At the SOGGA11 level, a Bi dopant on a Te site (site 1 of 2) in SnPtS3Te (Cm) (1/4 substitution) (remark: doubtful: it includes the strain energy of another functional's geometry) shows a ΔE_sub of 0.32 eV.